Computed values

* monoclinic RuP4 (space group C2/c): r²SCAN electron DOS effective mass 2.7 m_e, effective density of states for electrons at room temperature 1.1e+20 cm⁻³, energy difference between the first and second conduction bands 0.29 eV, hole effective mass mh* 0.53 m_e, valence-band density-of-states effective mass 1.0 m_e, hole effective density of states (Nv) at room temperature 2.6e+19 cm⁻³
* KNaMoS4 (space group P21/m): r²SCAN+rVV10 electron DOS effective mass 1.1 m_e, effective density of states for electrons at room temperature 2.9e+19 cm⁻³, energy difference between the first and second conduction bands 0.41 eV, hole effective mass mh* 1.6 m_e, valence-band density-of-states effective mass 4.0 m_e, hole effective density of states (Nv) at room temperature 2e+20 cm⁻³
* trigonal YGaNpO6 (space group P-31c): r²SCAN electron DOS effective mass 9.0 m_e, effective density of states for electrons at room temperature 6.8e+20 cm⁻³, ΔE to next CB (same spin) 0.00 eV, energy distance to the bottom of the conduction band of opposite spin 0.14 eV, valence-band density-of-states effective mass 28 m_e, hole effective density of states (Nv) at room temperature 3.8e+21 cm⁻³
* tetragonal LaCeO2Br2 (space group P4mm): r²SCAN+rVV10 electron DOS effective mass 3.4 m_e, effective density of states for electrons at room temperature 1.6e+20 cm⁻³, ΔE to next CB (same spin) 0.04 eV, valence-band density-of-states effective mass 20 m_e, hole effective density of states (Nv) at room temperature 2.3e+21 cm⁻³, energy separation to the next valence band of the same spin 2.93 eV
* tetragonal Cs2MgCdP2 (space group P-4m2): r²SCAN+rVV10 electron DOS effective mass 0.42 m_e, effective density of states for electrons at room temperature 6.8e+18 cm⁻³, energy difference between the first and second conduction bands 0.67 eV, hole effective mass mh* 0.70 m_e, valence-band density-of-states effective mass 2.2 m_e, hole effective density of states (Nv) at room temperature 8e+19 cm⁻³
* monoclinic CoSbF5 (space group C2/c): r²SCAN+U electron DOS effective mass 4.2 m_e, effective density of states for electrons at room temperature 2.1e+20 cm⁻³, ΔE to next CB (same spin) 0.05 eV, hole effective mass mh* 17 m_e, valence-band density-of-states effective mass 14 m_e, hole effective density of states (Nv) at room temperature 1.3e+21 cm⁻³
* monoclinic Fr3ThF7 (space group Cm): r²SCAN electron DOS effective mass 0.51 m_e, effective density of states for electrons at room temperature 9e+18 cm⁻³, energy difference between the first and second conduction bands 1.31 eV, hole effective mass mh* 16 m_e, valence-band density-of-states effective mass 15 m_e, hole effective density of states (Nv) at room temperature 1.4e+21 cm⁻³
* tetragonal Mg(VO)2(PO4)2·4H2O (space group I4/m): r²SCAN+U electron DOS effective mass 9.6 m_e, effective density of states for electrons at room temperature 7.4e+20 cm⁻³, ΔE to next CB (same spin) 0.00 eV, energy distance to the bottom of the conduction band of opposite spin 0.73 eV, hole effective mass mh* 6.9 m_e, valence-band density-of-states effective mass 4.3 m_e
* trigonal Rb2SnF6 (space group P-3m1): r²SCAN electron DOS effective mass 0.67 m_e, effective density of states for electrons at room temperature 1.4e+19 cm⁻³, energy difference between the first and second conduction bands 4.06 eV, hole effective mass mh* 19 m_e, valence-band density-of-states effective mass 33 m_e, hole effective density of states (Nv) at room temperature 4.7e+21 cm⁻³
* orthorhombic K2NaCaCl5 (space group Cmc2_1): r²SCAN+rVV10 electron DOS effective mass 0.49 m_e, effective density of states for electrons at room temperature 8.7e+18 cm⁻³, energy difference between the first and second conduction bands 0.11 eV, hole effective mass mh* 15 m_e, valence-band density-of-states effective mass 13 m_e, hole effective density of states (Nv) at room temperature 1.1e+21 cm⁻³
* monoclinic Co2TeO3 (space group C2/c): r²SCAN+U electron DOS effective mass 2.2 m_e, effective density of states for electrons at room temperature 8.1e+19 cm⁻³, ΔE to next CB (same spin) 0.00 eV, hole effective mass mh* 1.1 m_e, valence-band density-of-states effective mass 3.7 m_e, hole effective density of states (Nv) at room temperature 1.8e+20 cm⁻³
* rhombohedral Sr3AgBiO6 (space group R-3c): r²SCAN electron DOS effective mass 0.43 m_e, effective density of states for electrons at room temperature 7.2e+18 cm⁻³, energy difference between the first and second conduction bands 0.94 eV, hole effective mass mh* 5.3 m_e, valence-band density-of-states effective mass 13 m_e, hole effective density of states (Nv) at room temperature 1.1e+21 cm⁻³